HSE06 on r2SCAN+rVV10 geometries gives P21/c-ZrO₂ (ε_xx = ε_yy = -1% referred to the polar phase's (111) plane, this phase's own lowest-energy orientation) (remark: not checked against measurements; the monoclinic phase is strongly distorted) a total energy difference with respect to the Pca2_1 ferroelectric film of 1.1 meV per formula unit.
GGA-PBEsol predicts that monoclinic ZrO₂, space group P21/c, with Si substituted on 6.25% of the cation sublattice (lattice-matched to the polar phase's (111) plane under -1% biaxial strain, own minimum-energy orientation, cation disorder from a single Zr₃₀Si₂O₆₄ SQS) (remark: not checked against measurements; the monoclinic phase is strongly distorted) has a total energy difference with respect to the Pca2_1 ferroelectric film of -7.1 meV per formula unit.
HSE06 on r2SCAN+rVV10 geometries predicts that antipolar Pbca-HfO₂ with 6.25% of the host cations replaced by cerium (lattice-matched to the polar phase's (001) plane under -1% biaxial strain, own minimum-energy orientation, cation disorder from a single Hf₃₀Ce₂O₆₄ SQS) (remark: not checked against measurements) has a total energy difference with respect to the Pca2_1 ferroelectric film of -16.8 meV per formula unit.
HSE06 on r2SCAN+rVV10 geometries gives Sr-doped polar orthorhombic ZrO₂ (Pca2₁) with Sr on 3.12% of cation sites and charge-compensating vacancies on 1.56% of O sites (lattice-matched to the polar phase's (111) plane under -3% biaxial strain, own minimum-energy orientation, cation disorder from a single Zr₃₁SrO₆₃ SQS) (remark: not checked against measurements) a total energy difference with respect to the Pca2_1 ferroelectric film of -0.4 meV per formula unit.
HSE06 on r2SCAN+rVV10 geometries gives monoclinic (P21/c) HfO2 with uncompensated vacancies on 1.56% of the O sites (clamped to the polar phase's (001) plane at +2% biaxial strain, in its own lowest orientation, Hf32O63 cell) (remark: not checked against measurements) a total energy difference with respect to the Pca2_1 ferroelectric film of -89.2 meV per formula unit.
HSE06 on r2SCAN+rVV10 geometries predicts that Ca-doped polar orthorhombic Hf₀.₅Zr₀.₅O₂ (Pca2₁) with Ca on 3.12% of cation sites and charge-compensating vacancies on 1.56% of O sites (lattice-matched to the polar phase's (111) plane under +3% biaxial strain, own minimum-energy orientation, cation disorder from a single Zr₁₆Hf₁₅CaO₆₃ SQS) (remark: not checked against measurements) has a total energy difference with respect to the Pca2_1 ferroelectric film of 0.0 meV per formula unit.
r2SCAN+rVV10 predicts that antipolar orthorhombic (Pbca) ZrO2 with Al on 6.25% of the cation sites and compensating vacancies on 1.56% of the O sites (clamped to the polar phase's (111) plane at +1% biaxial strain, in its own lowest orientation, one quasi-random Zr30Al2O63 cell) (remark: not checked against measurements) has a total energy difference with respect to the Pca2_1 ferroelectric film of 21.5 meV per formula unit.
LDA predicts that Ga-doped polar orthorhombic Hf₀.₅Zr₀.₅O₂ (Pca2₁) with Ga on 6.25% of cation sites and charge-compensating vacancies on 1.56% of O sites (lattice-matched to the polar phase's (001) plane under -3% biaxial strain, own minimum-energy orientation, cation disorder from a single Hf₁₅Zr₁₅Ga₂O₆₃ SQS) (remark: not checked against measurements) has a total energy difference with respect to the Pca2_1 ferroelectric film of -59.7 meV per formula unit.
LDA predicts that monoclinic ZrO₂, space group P21/c, doped with scandium (6.25% of cation sites) and containing 1.56% compensating oxygen vacancies (lattice-matched to the polar phase's (001) plane under +1% biaxial strain, own minimum-energy orientation, cation disorder from a single Zr₃₀Sc₂O₆₃ SQS) (remark: not checked against measurements) has a total energy difference with respect to the Pca2_1 ferroelectric film of -40.7 meV per formula unit.
r2SCAN+rVV10 gives monoclinic (P21/c) ZrO2 with Ca on 3.12% of the cation sites and compensating vacancies on 1.56% of the O sites (clamped to the polar phase's (001) plane at -3% biaxial strain, in its own lowest orientation, one quasi-random Zr31CaO63 cell) (remark: not checked against measurements) a total energy difference with respect to the Pca2_1 ferroelectric film of -17.6 meV per formula unit.
LDA gives monoclinic Hf₀.₅Zr₀.₅O₂, space group P21/c, with Ce substituted on 6.25% of the cation sublattice (lattice-matched to the polar phase's (001) plane under -3% biaxial strain, own minimum-energy orientation, cation disorder from a single Hf₁₅Zr₁₅Ce₂O₆₄ SQS) (remark: not checked against measurements) a total energy difference with respect to the Pca2_1 ferroelectric film of -15.3 meV per formula unit.
r2SCAN+rVV10 gives HfO₂ in the tetragonal P42/nmc phase (ε_xx = ε_yy = -1% referred to the polar phase's (111) plane, this phase's own lowest-energy orientation) (remark: this method missed its lab check) a total energy difference with respect to the Pca2_1 ferroelectric film of 77.4 meV per formula unit.
GGA-PBEsol gives tetragonal P42/nmc ZrO₂ with Y and Ta substituting 6.25% and 6.25% of the cations, respectively (lattice-matched to the polar phase's (001) plane under 0% biaxial strain, own minimum-energy orientation, cation disorder from a single Zr₂₈Y₂Ta₂O₆₄ SQS) (remark: the same calculation in r2SCAN+rVV10 missed its lab check) a total energy difference with respect to the Pca2_1 ferroelectric film of 24.0 meV per formula unit.
GGA-PBEsol predicts that polar orthorhombic (Pca21) ZrO2 with Y on 6.25% of the cation sites and compensating vacancies on 1.56% of the O sites (clamped to the polar phase's (001) plane at 0% biaxial strain, in its own lowest orientation, one quasi-random Zr30Y2O63 cell) (remark: not checked against measurements) has a total energy difference with respect to the Pca2_1 ferroelectric film of 0.0 meV per formula unit.
GGA-PBEsol predicts that P42/nmc tetragonal Hf₀.₅Zr₀.₅O₂, Sc on 6.25% of cation sites, compensating O vacancies on 1.56% of O sites (lattice-matched to the polar phase's (111) plane under +2% biaxial strain, own minimum-energy orientation, cation disorder from a single Hf₁₅Zr₁₅Sc₂O₆₃ SQS) (remark: the same calculation in r2SCAN+rVV10 missed its lab check; the tetragonal cell is distorted, and is tetragonal only on average) has a total energy difference with respect to the Pca2_1 ferroelectric film of 14.0 meV per formula unit.
r²SCAN gives tetragonal (P42/nmc) HfO2 with Ca on 3.12% of the cation sites and compensating vacancies on 1.56% of the O sites (clamped to the polar phase's (001) plane at -2% biaxial strain, in its own lowest orientation, one quasi-random Hf31CaO63 cell) (remark: the same calculation in r2SCAN+rVV10 missed its lab check) a total energy difference with respect to the Pca2_1 ferroelectric film of 60.7 meV per formula unit.
r²SCAN gives antipolar orthorhombic (Pbca) Hf0.5Zr0.5O2 with Al on 6.25% of the cation sites and compensating vacancies on 1.56% of the O sites (clamped to the polar phase's (001) plane at -2% biaxial strain, in its own lowest orientation, one quasi-random Hf15Zr15Al2O63 cell) (remark: not checked against measurements) a total energy difference with respect to the Pca2_1 ferroelectric film of -19.1 meV per formula unit.
r²SCAN predicts that antipolar orthorhombic (Pbca) ZrO2 with Ti on 6.25% of the cation sites (clamped to the polar phase's (111) plane at -2% biaxial strain, in its own lowest orientation, one quasi-random Zr30Ti2O64 cell) (remark: not checked against measurements) has a total energy difference with respect to the Pca2_1 ferroelectric film of -16.5 meV per formula unit.
r2SCAN+rVV10 predicts that Si-doped tetragonal Hf₀.₅Zr₀.₅O₂ (P42/nmc) with 6.25% of the cation sites substituted (lattice-matched to the polar phase's (111) plane under 0% biaxial strain, own minimum-energy orientation, cation disorder from a single Hf₁₅Zr₁₅Si₂O₆₄ SQS) (remark: this method missed its lab check; the tetragonal cell is distorted, and is tetragonal only on average) has a total energy difference with respect to the Pca2_1 ferroelectric film of -22.0 meV per formula unit.
r²SCAN predicts that tetragonal (P42/nmc) HfO2 with Mg on 3.12% of the cation sites and compensating vacancies on 1.56% of the O sites (clamped to the polar phase's (111) plane at -3% biaxial strain, in its own lowest orientation, one quasi-random Hf31MgO63 cell) (remark: the same calculation in r2SCAN+rVV10 missed its lab check; the tetragonal cell is distorted, and is tetragonal only on average) has a total energy difference with respect to the Pca2_1 ferroelectric film of -19.6 meV per formula unit.
LDA predicts that Ti-doped tetragonal Hf₀.₅Zr₀.₅O₂ (P42/nmc) with 6.25% of the cation sites substituted (lattice-matched to the polar phase's (111) plane under +3% biaxial strain, own minimum-energy orientation, cation disorder from a single Hf₁₅Zr₁₅Ti₂O₆₄ SQS) (remark: the same calculation in r2SCAN+rVV10 missed its lab check; the tetragonal cell is distorted, and is tetragonal only on average) has a total energy difference with respect to the Pca2_1 ferroelectric film of -7.9 meV per formula unit.
LDA predicts that monoclinic (P21/c) HfO2 with Ba on 3.12% of the cation sites and compensating vacancies on 1.56% of the O sites (clamped to the polar phase's (111) plane at +1% biaxial strain, in its own lowest orientation, one quasi-random Hf31BaO63 cell) (remark: not checked against measurements) has a total energy difference with respect to the Pca2_1 ferroelectric film of 25.4 meV per formula unit.
GGA-PBEsol predicts that polar orthorhombic (Pca21) ZrO2 with Mg on 3.12% of the cation sites and compensating vacancies on 1.56% of the O sites (clamped to the polar phase's (111) plane at -3% biaxial strain, in its own lowest orientation, one quasi-random Zr31MgO63 cell) (remark: not checked against measurements) has a total energy difference with respect to the Pca2_1 ferroelectric film of -0.1 meV per formula unit.
r²SCAN predicts that monoclinic Hf₀.₅Zr₀.₅O₂, space group P21/c, with Ge substituted on 6.25% of the cation sublattice (lattice-matched to the polar phase's (111) plane under +2% biaxial strain, own minimum-energy orientation, cation disorder from a single Hf₁₅Zr₁₅Ge₂O₆₄ SQS) (remark: not checked against measurements) has a total energy difference with respect to the Pca2_1 ferroelectric film of 0.2 meV per formula unit.